DFT results

formula  space group  case  theory  surface energy [J/m²]
(100)-oriented SrIr2 surface  Fd-3m  a half-occupied layer of Ir termination above Sr  DFT-r2SCAN  1.42
(10-10)-oriented BaAg2MgV2O8 surface  P-3  O (out of AgVO2) termination above AgVO (out of AgVO2) and O  DFT-r2SCAN  0.77
(001)-oriented SrPdIn surface  Pnma  In termination above Pd  DFT-r2SCAN  0.94
D022 NbPd3  I4/mmm  (112) surface, ending in NbPd3 over NbPd3  DFT-r2SCAN  1.94
B-Ta2O5  C2/c  (20-1) surface, ending in O over O (out of 3 O), Ta, O, 2 O (out of 3 O) and Ta  DFT-r2SCAN  1.33
Ti2Ge3Si  Pmma  (100) surface, ending in Ti2Ge3Si over Ti2Ge3Si  DFT-r2SCAN  1.31
ZnSiAsP  Cc  (010) surface, ending in SiP over ZnAs  DFT-r2SCAN  0.86
(110)-oriented Nb4SiTe4 surface  Pbam  Te termination above Te, Te, Te, Te and 2 Nb  r²SCAN+rVV10  0.16
(100)-oriented C15 YIr2 surface  Fd-3m  a half-occupied layer of Ir termination above Y  DFT-r2SCAN  2.16
Sr5Ge2N6  C2/c  (110) surface, ending in N over Sr, GeN, Sr, N and Sr  DFT-r2SCAN  0.87
(100)-oriented Sc3NiC4 surface  Immm  Sc3NiC4 termination above Sc3NiC4  DFT-r2SCAN  2.28
CoCO3  R-3c  (01-18) surface, ending in O over CoCO  r²SCAN+U  0.79
NbTe4  P4/ncc  (110) surface, ending in 2 Te over Te  r²SCAN+rVV10  0.28
(10-11)-oriented tribarium diarsenate surface  R-3m  a half-occupied layer of Ba termination above Ba and O  DFT-r2SCAN  0.70
(101)-oriented TlCu2S2 surface  I4/mmm  a half-occupied layer of Tl termination above Cu  DFT-r2SCAN  0.38
(101)-oriented Ruddlesden-Popper Ba2ZrO4 surface  I4/mmm  a half-occupied layer of O termination above Ba  DFT-r2SCAN  0.98
Ba2NCl  R-3m  (0001) surface, ending in half a plane of Cl over Ba  r²SCAN+rVV10  0.62
(11-21)-oriented TaV2B6 surface  P6/mmm  3 B termination above TaV2  DFT-r2SCAN  1.99
(110)-oriented Ba4GeSiS8 surface  Pmc21  2 S (out of Ba2GeSiS4) termination above Ba2GeSiS2 (out of Ba2GeSiS4) and 3 S  r²SCAN+rVV10  0.71
(10-1)-oriented KLi2(OH)3 surface  P21/m  H termination above KH  r²SCAN+rVV10  0.40
Na2Zn2O3  P21/c  (010) surface, ending in Na over Zn  DFT-r2SCAN  0.94
(001)-oriented TaVO5 surface  P4/n  O (out of 5 O) termination above Ta, 4 O (out of 5 O) and 2 V  DFT-r2SCAN  0.53
Sr2RuIrO6  R-3  (10-11) surface, ending in half a plane of Ru over O  DFT-r2SCAN  1.52
DyPd2Ga  Pnma  (101) surface, ending in Dy over Dy and Pd2Ga  DFT-r2SCAN  1.28
(001)-oriented NiPt surface  C2/m  Ni termination above Pt  DFT-r2SCAN  2.07
(0001)-oriented Ba2MgB6O12 surface  R-3  Ba termination above B3O6  DFT-r2SCAN  0.56
AlV2O4  I41/amd  (001) surface, ending in half a plane of Al over V2O4  DFT-r2SCAN  1.94
(110)-oriented B2 TiRh surface  Pm-3m  TiRh termination above TiRh  DFT-r2SCAN  1.62
(112)-oriented Nb4RhIr3 surface  Pmmm  Nb4RhIr3 termination above Nb4RhIr3  DFT-r2SCAN  2.26
(001)-oriented ZrSb surface  Cmcm  Sb termination above Zr  DFT-r2SCAN  1.18
(001)-oriented ThZn4 surface  I4/mmm  a half-occupied layer of Zn termination above Zn  DFT-r2SCAN  1.57
(011)-oriented K2NaGaP2 surface  Ibam  P termination above K  r²SCAN+rVV10  0.54